DFT results

r2SCAN meta-GGA run on ordered TiSi0.75Ge0.25 (Fmmm) finished: lattice constant a = 7.289 Å, lattice constant b = 7.584 Å, lattice constant c = 8.593 Å
DFT (PBE) run on LuAlO3 (R32) finished: lattice constant a = 5.265 Å, lattice constant c = 13.91 Å, density = 7.457 g/cm³, mean distance to the nearest neighbour = 2.007 Å, mean distance from Al to its 6 nearest neighbours = 1.989 Å [measured: LuAlO3 (perovskite, Pnma): density = 8.34 g/cm³ (single crystal)]
DFT (PBE) run on CrN (I4/mmm), neutral Cr monovacancy (V_{Cr}), Cr-rich limit, 32-atom supercell finished: formation energy = 1.62 eV
r2SCAN+rVV10 run on LuOBiS2 (P4/nmm), two-dimensional (2D) nanosheet, number of layers: 2 finished: electron affinity = 4.17 eV
PET-MAD-S 1.6 (machine-learned potential) run on InGaSb2 (P3m1), (11-20) surface, 6.7 Å film finished: surface energy = 0.45 J/m²
DFT (PBE) run on Fe2Ni3, (100) thin film, ≈7-Å-thick layer, film plane {211} in the underlying cubic frame, outermost Fe exchanged for Pt finished: net magnetic moment = 1.02 μB per atom
DFT (PBEsol) run on C11b NbSi2(0 0 1) surface, 12.3 Å thick finished: work function = 4.25 eV [measured: NbSi2 (P6222): work function = 4.19 eV (298 K)]
DFT (PBEsol) run on AlB2N3 (Cmc21) finished: calculated band gap = 4.76 eV
r2SCAN+D3(BJ)-ATM run on GaB5Sb3As3 (Cm) finished: calculated band gap = 0.00 eV
DFT-LDA run on ScB2, (11-20) thin film, slab thickness of about 11 Å finished: calculated band gap = 0.00 eV
DFT-LDA run on SnGe4Se2Te3(0 1 0) surface (Cm), 6.2 Å thick finished: calculated band gap = 0.49 eV
DFT (PBE) run on GaAl4P5 (I-4) (remark: doubtful: it includes the strain energy of another functional's geometry) finished: formation energy = -0.59 eV per atom